Relaxed structures from a DFT study of an O vacancy near the interface of amorphous SiO2 on β-Ga2O3(-201)

They can include metastable forms and reference structures, such as a clean host or a free molecule. Learned potentials proposed many of the starting structures, and made any amorphous part.

A reaction's end (Ga60H2O155Si33, charge +2), relaxed in r2SCAN:
250
Lattice="10.5862 0 0 0.3246 10.5813 0 0 0 27.0751" pbc="T T T"
Ga 4.12 6.82 0.272
Ga 8.013 0.59 0.36
Ga 10.283 2.887 0.605
Ga 1.773 4.763 0.668
O 9.797 1.107 0.847
O 3.524 5.165 0.858
O 5.843 7.162 0.892
O 8.071 9.392 0.9
O 8.985 6.533 1.047
O 1.433 3.038 1.135
O 2.092 0.335 1.227
Ga 6.396 8.829 1.286
O 10.786 8.879 1.267
O 3.075 7.991 1.382
O 6.977 1.611 1.452
O 4.134 2.376 1.488
O 6.307 4.453 1.464
O 5.168 10.106 1.539
O 9.099 3.838 1.583
O 0.86 5.963 1.707
Ga 4.565 4.087 2.212
Ga 0.172 0.083 2.258
Ga 5.334 1.212 2.345
Ga 7.465 3.229 2.301
Ga 6.604 6.095 2.306
Ga 9.054 8.447 2.257
Ga 2.487 2.095 2.403
Ga 1.506 7.548 2.391
Ga 3.545 9.609 2.39
Ga 9.714 5.45 2.513
O 7.208 7.997 2.982
O 0.812 1.513 3.324
O 1.744 9.31 3.315
O 9.552 10.042 3.272
O 2.993 3.678 3.415
O 7.971 5.298 3.433
O 5.101 5.67 3.378
O 10.037 7.281 3.423
O 3.514 0.745 3.476
O 5.796 2.854 3.486
O 6.358 0.115 3.7
O 8.537 2.288 3.692
O 4.527 8.556 3.717
O 10.711 4.395 3.762
O 2.314 6.559 3.804
Ga 8.052 0.598 4.133
Ga 10.25 2.681 4.177
Ga 1.848 4.83 4.207
Ga 4.055 6.86 4.219
Ga 6.203 9.038 4.246
Ga 1.615 9.406 5.182
Ga 3.463 0.94 5.304
Ga 5.625 3.029 5.287
Ga 7.799 5.182 5.257
Ga 9.952 7.317 5.272
O 7.303 3.535 5.898
O 9.454 5.666 5.917
O 1.033 7.798 5.872
O 3.258 9.854 5.9
O 0.148 0.062 5.956
O 5.129 1.364 5.989
O 6.586 6.369 5.992
O 7.947 0.674 6.058
O 2.309 2.146 6.09
O 10.119 2.822 6.069
O 4.464 4.223 6.077
O 1.687 4.928 6.094
O 3.868 6.996 6.085
O 8.742 8.517 6.055
O 6.037 9.15 6.118
Ga 9.551 10.059 6.926
Ga 7.204 7.828 7.032
Ga 4.242 8.699 7.027
Ga 6.253 0.339 7.138
Ga 0.732 1.598 7.053
Ga 8.352 2.469 7.079
Ga 2.91 3.691 7.094
Ga 10.527 4.559 7.096
Ga 5.064 5.741 7.08
Ga 2.079 6.659 7.074
H 7.468 9.766 8.044
O 9.53 1.202 8.057
O 3.289 5.42 8.109
O 0.541 6.096 8.14
O 5.472 7.558 8.074
O 2.716 8.194 8.099
O 6.837 1.873 8.206
O 1.129 3.321 8.154
O 8.993 3.945 8.195
O 10.425 8.973 8.222
O 1.698 0.507 8.308
O 6.121 4.723 8.33
O 8.251 6.83 8.285
O 4.833 10.382 8.293
O 3.951 2.659 8.384
Ga 9.941 7.306 8.827
Ga 1.54 9.393 8.826
Ga 7.805 5.146 8.904
Ga 3.253 1.117 9.03
Ga 5.643 3.061 8.991
H 5.066 9.951 9.14
Ga 9.317 1.338 9.905
Ga 5.292 7.61 9.941
Ga 0.92 3.44 10.028
Ga 3.104 5.518 9.963
O 7.026 8.025 10.332
O 9.201 10.199 10.294
O 4.806 5.941 10.462
O 0.393 1.775 10.563
O 2.606 3.88 10.616
O 4.275 8.947 10.635
O 2.022 6.794 10.736
O 9.81 7.342 10.694
O 1.356 9.428 10.665
O 3.138 1.186 10.841
O 7.667 5.181 10.784
Ga 7.527 9.715 10.778
O 5.607 3.245 10.85
O 10.343 4.602 10.919
O 5.954 0.394 10.951
O 8.31 2.259 11.284
Ga 7.96 6.973 11.61
Ga 10.265 9.158 11.589
Ga 0.504 6.193 11.693
Ga 2.75 8.39 11.662
Ga 5.697 4.928 11.83
Ga 1.468 0.723 11.913
Ga 8.781 4.11 11.963
Ga 6.395 1.936 12.09
Ga 3.492 2.856 12.072
Ga 4.655 10.524 12.082
O 8.447 8.833 12.302
O 10.361 0.156 12.621
O 6.351 6.494 12.616
O 2.934 10.001 12.671
O 0.611 7.879 12.829
O 4.718 1.655 12.873
O 4.164 4.466 12.865
O 8.968 5.994 12.95
O 3.644 7.308 12.947
Ga 9.131 1.41 12.985
O 1.885 2.316 12.951
O 1.422 5.168 12.997
O 6.954 3.679 13.177
O 5.719 9.399 13.238
O 7.477 0.751 13.39
O 9.677 3.12 13.352
Ga 3.068 5.747 13.655
Ga 5.353 7.65 13.692
Ga 0.83 3.573 13.77
Ga 7.478 9.543 13.75
Si 8.452 6.558 14.461
Si 0.571 7.896 14.474
O 7.45 7.854 14.535
Si 6.973 3.861 14.853
O 0.877 9.396 14.932
O 1.701 6.862 15.014
O 9.814 7.206 15.08
O 7.799 5.245 15.16
O 4.824 7.23 15.363
O 7.653 2.544 15.51
O 5.486 3.979 15.5
O 0.713 4.24 15.46
O 9.252 0.393 15.576
O 3.139 5.164 15.662
Si 1.509 5.524 15.975
Si 0.483 10.448 16.098
O 1.127 1.159 16.28
Si 8.1 1.258 16.386
O 3.207 2.79 16.388
Si 4.165 4.082 16.417
Si 4.84 8.02 16.741
O 6.856 0.317 16.832
O 3.893 9.36 16.809
O 6.373 8.467 17.104
Si 2.107 2.009 17.291
O 0.956 6.013 17.372
O 0.495 9.547 17.422
O 8.903 1.705 17.696
O 4.462 4.549 17.938
O 4.229 7.113 17.95
Si 6.748 9.775 17.977
O 8.098 4.138 18.147
O 3.024 1.054 18.183
O 1.29 2.963 18.315
Si 3.802 10.106 18.267
O 9.124 6.433 18.671
Si 4.855 5.897 18.802
O 6.457 6.114 18.766
Si 10.743 6.296 18.766
O 5.36 10.118 18.792
Si 8.44 2.726 18.851
Si 0.982 9.222 18.942
O 7.998 9.527 18.981
Si 7.887 5.46 19.071
O 2.576 9.444 19.119
O 0.721 7.682 19.32
O 7.061 2.195 19.523
Si 0.611 3.452 19.723
O 0.525 5.065 19.722
O 9.706 2.829 19.843
O 10.54 10.13 19.818
Si 8.993 9.806 20.248
O 4.288 5.91 20.312
O 7.883 4.97 20.609
Si 6.917 1.562 21.023
O 1.405 3.062 21.049
O 8.072 0.451 21.088
O 5.457 0.904 21.235
O 9.099 8.564 21.285
O 3.294 10.305 21.716
Si 4.378 5.603 21.924
Si 7.286 4.357 21.994
O 7.308 2.74 22.052
O 5.725 4.739 22.142
Si 4.128 0.827 22.155
O 3.533 2.308 22.213
Si 2.327 3.352 22.343
O 3.017 4.813 22.331
O 0.879 8.805 22.526
Si 9.819 8.668 22.744
Si 2.156 9.793 22.815
O 4.507 6.894 22.904
O 8.262 4.928 23.139
O 1.177 0.593 23.315
O 9.274 10.019 23.483
O 9.313 7.36 23.559
O 4.587 0.487 23.668
O 1.447 3.116 23.715
O 3.06 9.203 24.018
Si 8.263 6.228 24.1
O 6.727 6.644 24.238
Si 0.91 1.741 24.391
Si 5.213 7.174 24.368
Si 4.407 9.896 24.638
O 5.51 8.746 24.701
O 9.917 1.617 24.757
Si 8.994 0.25 24.875
O 8.717 5.802 25.582
O 4.274 6.629 25.559
O 7.673 0.719 25.657
O 1.651 1.449 25.829
O 9.928 9.705 25.905
O 4.084 10.501 26.114
O 0.247 7.226 26.307
O 1.815 9.381 26.339
Si 2.263 0.186 26.654
O 10.717 4.632 26.703
Si 9.787 6.04 26.734
Si 0.38 8.782 26.675

A reaction's end (Ga60H2O155Si33, charge +2), relaxed in r2SCAN:
250
Lattice="10.5862 0 0 0.3246 10.5813 0 0 0 27.0751" pbc="T T T"
Ga 4.132 6.832 0.267
Ga 8.023 0.587 0.355
Ga 10.289 2.88 0.599
Ga 1.774 4.77 0.653
O 9.803 1.102 0.847
O 3.526 5.173 0.837
O 5.852 7.172 0.893
O 8.084 9.394 0.91
O 1.443 3.04 1.11
O 8.99 6.524 1.055
O 2.087 0.33 1.215
Ga 6.409 8.834 1.292
O 10.785 8.876 1.273
O 6.987 1.62 1.435
O 6.321 4.476 1.43
O 3.088 7.99 1.387
O 4.14 2.381 1.457
O 5.176 10.108 1.532
O 9.116 3.829 1.589
O 0.873 5.958 1.716
Ga 4.575 4.097 2.17
Ga 0.175 0.078 2.261
Ga 5.341 1.221 2.316
Ga 7.47 3.241 2.283
Ga 6.61 6.101 2.304
Ga 9.065 8.445 2.268
Ga 2.491 2.096 2.37
Ga 1.531 7.535 2.403
Ga 3.556 9.608 2.389
Ga 9.731 5.44 2.517
O 7.223 7.999 2.99
O 0.816 1.515 3.314
O 1.749 9.299 3.311
O 9.556 10.038 3.294
O 3.495 0.744 3.432
O 5.81 2.893 3.425
O 3.009 3.666 3.406
O 7.979 5.282 3.422
O 5.106 5.671 3.375
O 10.044 7.269 3.432
O 6.358 0.13 3.687
O 8.542 2.283 3.706
O 4.554 8.556 3.723
O 0.141 4.386 3.775
O 2.336 6.549 3.819
Ga 8.046 0.601 4.146
Ga 10.26 2.67 4.195
Ga 1.871 4.814 4.226
Ga 4.077 6.864 4.253
Ga 6.222 9.052 4.253
Ga 3.368 0.973 5.247
Ga 5.574 3.143 5.204
Ga 7.812 5.138 5.24
Ga 1.636 9.39 5.176
Ga 9.972 7.29 5.277
O 5.046 1.475 5.804
O 0.174 0.074 5.938
O 7.273 3.509 5.881
O 9.442 5.653 5.926
O 6.565 6.321 5.941
O 1.036 7.801 5.884
O 3.276 9.858 5.855
O 7.887 0.612 6.108
O 2.256 2.176 6.072
O 10.093 2.803 6.087
O 4.422 4.272 6.071
O 1.681 4.933 6.109
O 3.879 7.046 6.112
O 8.771 8.486 6.094
O 6.163 9.186 6.141
Ga 9.606 10.052 6.876
Ga 6.019 0.488 6.999
Ga 7.212 7.726 6.958
Ga 0.742 1.599 7.104
Ga 8.327 2.448 7.083
Ga 2.902 3.675 7.126
Ga 10.52 4.552 7.11
Ga 5.032 5.763 7.107
Ga 2.093 6.671 7.084
Ga 4.264 8.8 7.114
O 9.519 1.182 8.07
O 3.28 5.419 8.125
O 0.528 6.108 8.135
O 5.507 7.55 8.059
O 2.717 8.206 8.12
O 4.939 10.361 8.105
O 6.779 1.834 8.158
O 1.113 3.324 8.163
O 8.96 3.934 8.19
O 10.409 8.99 8.24
O 1.752 0.49 8.313
O 6.107 4.706 8.319
O 8.231 6.831 8.298
O 3.946 2.598 8.37
H 7.158 9.563 8.477
H 7.872 9.792 8.533
Ga 9.931 7.309 8.836
Ga 7.782 5.139 8.912
Ga 1.536 9.403 8.85
Ga 3.422 0.932 9
Ga 5.613 3.052 8.99
Ga 9.311 1.322 9.93
Ga 5.27 7.717 9.917
Ga 0.938 3.427 10.042
Ga 3.107 5.553 9.981
O 9.149 10.195 10.327
O 4.809 6.015 10.443
O 7.003 8.069 10.386
O 0.394 1.763 10.553
O 2.618 3.898 10.605
O 1.998 6.805 10.745
O 9.787 7.343 10.702
O 4.215 8.973 10.669
O 1.327 9.437 10.683
O 3.158 1.171 10.809
O 5.596 3.267 10.846
O 7.654 5.186 10.789
O 10.34 4.591 10.92
Ga 7.49 9.738 10.938
O 5.948 0.444 10.983
O 8.305 2.263 11.292
Ga 7.942 6.973 11.619
Ga 10.249 9.161 11.611
Ga 0.487 6.189 11.698
Ga 2.723 8.397 11.695
Ga 5.674 4.966 11.795
Ga 1.465 0.722 11.893
Ga 3.492 2.858 12.044
Ga 8.774 4.105 11.966
Ga 6.371 1.964 12.126
Ga 4.63 10.538 12.058
O 8.457 8.825 12.368
O 10.351 0.166 12.624
O 6.349 6.485 12.643
O 2.914 10.017 12.693
O 4.16 4.479 12.842
O 0.605 7.876 12.836
O 4.69 1.67 12.888
O 1.876 2.328 12.914
Ga 9.119 1.411 13.004
O 1.413 5.169 13.001
O 8.958 5.991 12.954
O 3.628 7.309 12.962
O 6.954 3.66 13.185
O 5.73 9.398 13.217
O 7.469 0.742 13.411
O 9.669 3.121 13.362
Ga 3.062 5.74 13.656
Ga 5.337 7.657 13.69
Ga 0.827 3.568 13.763
Ga 7.469 9.541 13.818
Si 8.44 6.551 14.469
Si 0.562 7.889 14.48
O 7.434 7.843 14.57
Si 6.968 3.852 14.857
O 0.867 9.389 14.935
O 1.691 6.856 15.023
O 9.804 7.199 15.083
O 7.795 5.233 15.165
O 4.813 7.237 15.364
O 7.648 2.538 15.523
O 5.478 3.969 15.499
O 0.715 4.226 15.458
O 9.245 0.385 15.584
O 3.135 5.158 15.66
Si 1.503 5.513 15.976
Si 0.479 10.442 16.101
O 1.119 1.155 16.282
Si 8.094 1.251 16.394
O 3.2 2.783 16.393
Si 4.159 4.074 16.416
Si 4.83 8.018 16.746
O 6.849 0.304 16.83
O 3.885 9.36 16.817
O 6.361 8.462 17.117
Si 2.097 2.006 17.294
O 0.949 5.998 17.375
O 0.495 9.542 17.426
O 8.894 1.692 17.707
O 4.457 4.542 17.936
O 4.219 7.107 17.952
Si 6.739 9.771 17.985
O 3.009 1.051 18.192
O 8.091 4.13 18.151
O 1.279 2.961 18.317
Si 3.795 10.105 18.274
O 9.116 6.428 18.67
Si 4.849 5.89 18.799
O 6.45 6.108 18.765
Si 10.735 6.289 18.766
O 5.353 10.122 18.798
Si 8.431 2.719 18.857
Si 0.979 9.214 18.944
O 7.991 9.527 18.987
Si 7.88 5.454 19.071
O 2.573 9.436 19.127
O 0.716 7.674 19.319
O 7.052 2.189 19.53
Si 0.601 3.449 19.725
O 0.513 5.061 19.727
O 9.697 2.824 19.848
O 10.538 10.123 19.821
O 4.284 5.9 20.311
Si 8.991 9.802 20.252
O 7.876 4.967 20.611
Si 6.918 1.555 21.031
O 8.08 0.45 21.093
O 1.392 3.061 21.053
O 5.465 0.885 21.248
O 9.095 8.558 21.286
O 3.299 10.296 21.713
Si 4.375 5.598 21.922
Si 7.282 4.353 21.996
O 7.305 2.735 22.058
O 5.721 4.734 22.147
Si 4.125 0.826 22.152
O 3.533 2.308 22.18
Si 2.327 3.348 22.337
O 3.014 4.81 22.332
O 0.881 8.794 22.519
Si 9.822 8.658 22.741
Si 2.155 9.786 22.808
O 4.504 6.893 22.896
O 8.261 4.922 23.141
O 1.168 0.588 23.296
O 9.28 10.008 23.484
O 9.32 7.35 23.559
O 4.561 0.51 23.677
O 1.459 3.106 23.715
O 3.055 9.204 24.018
Si 8.263 6.224 24.097
O 6.728 6.647 24.227
Si 0.913 1.73 24.381
Si 5.217 7.183 24.353
Si 4.403 9.898 24.632
O 5.518 8.758 24.664
O 9.921 1.612 24.754
Si 8.998 0.245 24.872
O 8.706 5.802 25.585
O 4.282 6.651 25.554
O 7.675 0.713 25.652
O 1.657 1.426 25.813
O 9.932 9.706 25.91
O 4.088 10.477 26.119
O 0.238 7.222 26.311
O 1.816 9.36 26.341
Si 2.262 0.167 26.648
O 10.713 4.634 26.702
Si 9.777 6.037 26.735
Si 0.376 8.777 26.681

A reaction's end (Ga60H2O155Si33, charge +2), relaxed in r2SCAN:
250
Lattice="10.5862 0 0 0.3246 10.5813 0 0 0 27.0751" pbc="T T T"
Ga 4.106 6.809 0.267
Ga 8.006 0.588 0.363
Ga 10.278 2.875 0.603
Ga 1.763 4.753 0.671
O 9.792 1.096 0.848
O 3.513 5.157 0.859
O 5.83 7.15 0.879
O 8.065 9.387 0.897
O 8.975 6.519 1.048
O 1.425 3.029 1.142
O 2.086 0.327 1.223
Ga 6.387 8.818 1.251
O 10.77 8.871 1.263
O 3.06 7.986 1.369
O 6.977 1.613 1.457
O 4.133 2.371 1.485
O 6.3 4.455 1.46
O 5.166 10.098 1.526
O 9.099 3.823 1.591
O 0.848 5.957 1.705
Ga 4.559 4.084 2.209
Ga 0.163 0.063 2.257
Ga 5.332 1.204 2.338
Ga 7.458 3.235 2.308
Ga 6.589 6.092 2.31
Ga 9.044 8.437 2.254
Ga 2.488 2.082 2.4
Ga 1.504 7.537 2.389
Ga 3.539 9.601 2.381
Ga 9.705 5.44 2.518
O 7.205 7.971 2.959
O 0.813 1.49 3.322
O 1.721 9.297 3.309
O 9.537 10.034 3.279
O 2.991 3.664 3.416
O 7.955 5.258 3.441
O 5.085 5.669 3.381
O 10.014 7.262 3.426
O 3.514 0.732 3.465
O 5.798 2.86 3.48
O 6.357 0.104 3.689
O 8.531 2.289 3.717
O 4.523 8.542 3.688
O 10.712 4.385 3.762
O 2.306 6.548 3.803
Ga 8.04 0.596 4.145
Ga 10.26 2.666 4.157
Ga 1.849 4.819 4.211
Ga 4.043 6.863 4.235
Ga 6.201 9.017 4.206
Ga 1.568 9.393 5.181
Ga 3.445 0.908 5.299
Ga 5.594 3.029 5.275
Ga 7.788 5.132 5.265
Ga 9.934 7.29 5.275
O 5.122 1.365 5.947
O 9.44 5.632 5.917
O 1.01 7.776 5.873
O 3.222 9.819 5.856
O 0.098 0.035 5.989
O 7.27 3.492 5.954
O 6.57 6.316 5.98
O 7.9 0.7 6.09
O 2.289 2.121 6.071
O 10.139 2.791 6.057
O 4.439 4.209 6.087
O 1.677 4.912 6.096
O 3.847 7.007 6.095
O 8.729 8.49 6.056
O 6.063 9.093 6.065
Ga 8.443 2.437 6.987
Ga 7.189 7.776 7.007
Ga 9.484 10.036 6.968
Ga 6.105 0.212 7.091
Ga 0.757 1.548 7.069
Ga 2.882 3.656 7.098
Ga 10.527 4.549 7.106
Ga 5.027 5.751 7.073
Ga 2.074 6.652 7.069
Ga 4.219 8.757 7.095
O 5.473 7.525 8.049
H 7.533 9.801 8.003
O 9.484 1.2 8.085
O 1.105 3.304 8.147
O 3.277 5.399 8.116
O 0.529 6.08 8.143
O 2.691 8.166 8.126
O 4.86 10.294 8.115
O 8.959 3.904 8.168
O 10.396 8.951 8.239
O 1.709 0.469 8.327
O 6.09 4.705 8.319
O 8.233 6.792 8.281
O 6.653 1.801 8.43
O 3.873 2.592 8.382
Ga 9.918 7.28 8.832
Ga 1.512 9.37 8.842
Ga 7.782 5.107 8.896
Ga 3.393 0.898 8.979
Ga 5.444 3.175 9.058
H 6.695 1.246 9.242
Ga 9.373 1.34 9.945
Ga 5.274 7.719 9.894
Ga 0.973 3.44 10.024
Ga 3.105 5.574 9.966
O 7.021 8.047 10.328
O 9.215 10.21 10.309
O 4.808 6.019 10.448
O 0.44 1.781 10.57
O 2.644 3.913 10.609
O 2.002 6.815 10.745
O 9.795 7.332 10.699
O 4.24 8.974 10.685
O 1.343 9.433 10.681
O 3.186 1.161 10.796
O 7.66 5.172 10.776
Ga 7.539 9.716 10.802
O 6.044 0.482 10.883
O 5.547 3.289 10.898
O 10.36 4.592 10.906
O 8.326 2.275 11.283
Ga 7.955 6.972 11.589
Ga 10.268 9.166 11.607
Ga 0.495 6.191 11.695
Ga 2.73 8.402 11.694
Ga 5.663 4.988 11.827
Ga 1.49 0.731 11.905
Ga 3.53 2.865 12.047
Ga 8.794 4.113 11.953
Ga 4.639 10.527 12.01
Ga 6.409 1.958 12.137
O 8.457 8.835 12.309
O 10.371 0.173 12.626
O 6.363 6.507 12.629
O 2.929 10.02 12.692
O 0.609 7.88 12.837
O 4.724 1.634 12.857
O 1.913 2.333 12.921
O 4.166 4.483 12.883
O 8.963 5.994 12.941
Ga 9.143 1.419 13.014
O 1.422 5.178 13
O 3.636 7.312 12.959
O 6.958 3.662 13.188
O 5.744 9.41 13.164
O 7.487 0.757 13.402
O 9.691 3.13 13.354
Ga 3.064 5.754 13.674
Ga 5.344 7.679 13.674
Ga 0.851 3.573 13.759
Ga 7.482 9.548 13.752
Si 8.441 6.562 14.452
Si 0.565 7.89 14.481
O 7.448 7.865 14.538
Si 6.974 3.859 14.859
O 0.871 9.389 14.94
O 1.695 6.857 15.025
O 9.807 7.198 15.077
O 7.791 5.25 15.155
O 4.825 7.254 15.348
O 7.661 2.548 15.523
O 5.488 3.973 15.509
O 0.732 4.225 15.457
O 9.255 0.398 15.58
O 3.145 5.171 15.679
Si 1.51 5.514 15.984
Si 0.484 10.446 16.103
O 1.131 1.155 16.282
Si 8.104 1.258 16.394
O 3.209 2.788 16.392
Si 4.168 4.079 16.426
Si 4.839 8.024 16.738
O 6.857 0.317 16.835
O 3.891 9.363 16.815
O 6.371 8.468 17.105
Si 2.107 2.008 17.293
O 0.945 5.999 17.377
O 0.494 9.549 17.429
O 8.906 1.7 17.707
O 4.466 4.542 17.948
O 4.231 7.106 17.94
Si 6.747 9.774 17.979
O 3.022 1.055 18.191
O 8.104 4.137 18.151
O 1.287 2.962 18.316
Si 3.801 10.107 18.272
O 9.124 6.432 18.684
Si 4.856 5.896 18.802
O 6.457 6.113 18.769
Si 10.742 6.291 18.775
O 5.36 10.118 18.795
Si 8.442 2.725 18.858
Si 0.982 9.219 18.947
O 7.998 9.523 18.98
Si 7.886 5.458 19.076
O 2.576 9.443 19.124
O 0.726 7.677 19.321
O 7.06 2.197 19.525
Si 0.613 3.448 19.727
O 0.527 5.062 19.732
O 10.538 10.124 19.825
O 9.708 2.827 19.851
O 4.285 5.914 20.312
Si 8.989 9.802 20.251
O 7.879 4.964 20.613
Si 6.91 1.56 21.023
O 1.414 3.05 21.047
O 8.063 0.447 21.088
O 5.446 0.91 21.229
O 9.092 8.559 21.287
O 3.284 10.307 21.717
Si 4.373 5.602 21.923
Si 7.279 4.352 21.997
O 7.302 2.734 22.056
O 5.718 4.734 22.141
Si 4.124 0.822 22.159
O 3.53 2.302 22.243
Si 2.324 3.348 22.349
O 3.012 4.809 22.329
O 0.869 8.804 22.53
Si 9.808 8.665 22.746
Si 2.147 9.791 22.817
O 4.503 6.891 22.904
O 8.255 4.924 23.142
O 1.17 0.59 23.323
O 9.261 10.017 23.481
O 9.303 7.357 23.563
O 4.6 0.461 23.661
O 1.432 3.117 23.715
O 3.055 9.196 24.014
Si 8.255 6.222 24.103
O 6.718 6.636 24.243
Si 0.896 1.742 24.393
Si 5.202 7.16 24.373
Si 4.4 9.886 24.639
O 5.495 8.73 24.727
O 9.903 1.614 24.756
Si 8.981 0.246 24.875
O 8.711 5.793 25.583
O 4.257 6.605 25.554
O 7.662 0.714 25.66
O 1.633 1.452 25.833
O 9.915 9.696 25.9
O 4.07 10.506 26.106
O 0.238 7.218 26.308
O 1.8 9.38 26.334
Si 2.249 0.184 26.65
O 10.709 4.621 26.704
Si 9.78 6.03 26.737
Si 0.367 8.775 26.672
